{"formula": "Sc₃Si₂", "sg": "Pnma, No. 62", "case": "spin-unpolarized", "xc": "PBE", "E_f [eV per atom]": -0.63}
{"formula": "Cs2AuICl6", "sg": "C2/m", "xc": "r2SCAN", "average volume per atom [Å3/atom]": 35.8}
{"formula": "Ba₂ScTaSe₆", "sg": "P3̄m1, No. 164", "xc": "HSE06", "computed Eg [eV]": 0.00}
{"formula": "CaGe₂P₂", "sg": "R3̄m, No. 166", "xc": "HSE06", "computed Eg [eV]": 0.00}
{"formula": "La2NiO4", "sg": "I4/mmm", "xc": "r2SCAN", "magnetization M [μB per atom]": 0.00}
{"formula": "Cu₄NiTiSe₄", "sg": "I4̄, No. 82", "xc": "r2SCAN+rVV10", "E_f [eV per atom]": -0.37}
{"formula": "MgMn6Si6", "sg": "P6/mmm", "xc": "r2SCAN", "site magnetic moment (max.) [Bohr magnetons]": 2.26, "volume magnetization μ0M [T]": 0.00, "abs((N_↑ − N_↓)/(N_↑ + N_↓)) at EF [%]": 0.0, "E(lowest non-FM order) − E(FM) [meV per magnetic atom]": -8.9}
{"formula": "Li₂Ag₂Sn", "sg": "R3̄m, No. 166", "xc": "r2SCAN", "average volume per atom [Å3/atom]": 17.6}
{"formula": "MgPdI₄", "sg": "Cm, No. 8", "xc": "r2SCAN+rVV10", "magnetization M [μB per atom]": 0.00}
{"formula": "KNaF₂", "sg": "I4₁/amd, No. 141", "xc": "HSE06", "E_f [eV per atom]": -2.75}
{"formula": "Cs4CaCdSe4", "sg": "I222", "xc": "HSE06", "computed Eg [eV]": 3.09}
{"formula": "Hf2(CN2)N2", "sg": "P21/c", "case": "no spin", "xc": "r2SCAN", "modulus of elasticity in shear [GPa]": 64, "tensile modulus [GPa]": 154}
{"formula": "Li₃MnFe₂F₁₂", "sg": "P2₁2₁2, No. 18", "xc": "r2SCAN+U", "E_f [eV per atom]": -2.86}
{"formula": "LaRh₄Be₄", "sg": "P4₂/n, No. 86", "xc": "r2SCAN", "average volume per atom [Å3/atom]": 14.1}
{"formula": "PbFCl-type EuIF", "xc": "r2SCAN+rVV10", "remark": "the magnetic order is undecided", "magnetization M [μB per atom]": 2.33}
{"formula": "rock-salt MnO", "sg": "Fm-3m", "xc": "r2SCAN", "site magnetic moment (max.) [Bohr magnetons]": 4.17, "volume magnetization μ0M [T]": 0.00, "E(lowest non-FM order) − E(FM) [meV per magnetic atom]": -116, "observed": "ordered moment 4.7 μB (rock-salt, for Mn)"}